{"compound": "the gas-phase dissociation BCl2(NHtBu)⁺ → BCl2⁺ + NHtBu", "method": "ωB97M-V//ωB97X-D3(BJ)", "remark": "not checked against measurements", "0 K dissociation energy [eV]": 3.52}
{"compound": "cleavage of free VOBr⁺ into VO and Br with the charge retained on the Br fragment", "method": "ωB97M-V//ωB97X-D3(BJ)", "remark": "not checked against measurements", "0 K dissociation energy [eV]": 6.70}
{"compound": "gas-phase dissociation AlH2Ph⁺ → AlHPh⁺ + H", "method": "ωB97M-V//ωB97X-D3(BJ)", "remark": "not checked against measurements", "0 K dissociation energy [eV]": 1.11}
{"compound": "gas-phase dissociation nacnac⁻ → CH3NC(CH3)CHC(CH3)NCH2⁻ + H", "system": "parent molecule: the neutral radical of the N,N'-dimethyl-2,4-pentanediiminato ligand", "method": "ωB97M-V//ωB97X-D3(BJ)", "remark": "not checked against measurements", "0 K dissociation energy [eV]": 3.33}
{"compound": "gas-phase dissociation GaH2(SiMe3)⁺ → GaH2 + SiMe3⁺", "method": "ωB97M-V//ωB97X-D3(BJ)", "remark": "not checked against measurements", "0 K dissociation energy [eV]": 1.07}
{"compound": "the gas-phase dissociation Ni(OH)(Me-amd)⁺ → Ni(Me-amd) + OH⁺", "system": "Me-amd: N,N'-dimethylacetamidinato", "method": "ωB97M-V//ωB97X-D3(BJ)", "remark": "not checked against measurements; a ground state's spin is unsure", "0 K dissociation energy [eV]": 9.35}
{"compound": "the gas-phase dissociation CoI(CO)2⁻ → Co(CO)2⁻ + I", "method": "ωB97M-V//ωB97X-D3(BJ)", "remark": "not checked against measurements; unsure, as CCSD(T) disagrees; spin-contaminated; a ground state's spin is unsure", "0 K dissociation energy [eV]": 3.69}
{"compound": "gas-phase fragmentation reaction [TiCl2(NH2)2]⁺ → [NH2]⁺ + TiCl2(NH2)", "method": "ωB97M-V//ωB97X-D3(BJ)", "remark": "not checked against measurements; unsure, as CCSD(T) disagrees", "0 K dissociation energy [eV]": 5.17}
{"compound": "gas-phase dissociation Ti(vinyl)(OMe)3⁻ → Ti(OMe)3 + C2H3⁻", "method": "ωB97M-V//ωB97X-D3(BJ)", "remark": "not checked against measurements", "0 K dissociation energy [eV]": 2.62}
{"compound": "[CH2FCH2F]⁻ (loose complex) → F⁻ + CH2FCH2 in the gas phase", "system": "parent molecule: 1,2-difluoroethane", "method": "ωB97M-V//ωB97X-D3(BJ)", "remark": "not checked against measurements; the ion is at best metastable; a dipole-bound anion wouldn't show in this basis", "0 K dissociation energy [eV]": 0.72}
{"compound": "gas-phase dissociation GaCl(NMe2)2⁺ → GaCl(NMe2)⁺ + NMe2", "method": "ωB97M-V//ωB97X-D3(BJ)", "remark": "not checked against measurements", "0 K dissociation energy [eV]": 2.50}
{"compound": "gas-phase dissociation Ge(OH)(hfac)⁻ → Ge(hfac)⁻ + OH", "system": "hfac: hexafluoroacetylacetonato", "method": "ωB97M-V//ωB97X-D3(BJ)", "remark": "not checked against measurements; a ground state's spin is unsure", "0 K dissociation energy [eV]": 4.43}
{"compound": "gas-phase elimination of an atomic fluorine anion from CF3CHF⁻ to leave CF3CH", "system": "parent molecule: 1,2,2,2-tetrafluoroethyl radical", "method": "ωB97M-V//ωB97X-D3(BJ)", "remark": "not checked against measurements", "0 K dissociation energy [eV]": 3.40}
{"compound": "gas-phase dissociation FeCp2⁻ → FeCp + Cp⁻", "method": "ωB97M-V//ωB97X-D3(BJ)", "remark": "not checked against measurements; a ground state's spin is unsure; the ion is at best metastable", "0 K dissociation energy [eV]": 2.46}
{"compound": "gas-phase dissociation SeCl(OMe)⁻ → Se(OMe)⁻ + Cl", "method": "ωB97M-V//ωB97X-D3(BJ)", "remark": "not checked against measurements", "0 K dissociation energy [eV]": 2.52}
{"compound": "gas-phase dissociation GaCl2(dmae)⁺ → GaCl2⁺ + dmae", "system": "dmae: 2-dimethylaminoethoxo", "method": "ωB97M-V//ωB97X-D3(BJ)", "remark": "not checked against measurements", "0 K dissociation energy [eV]": 3.84}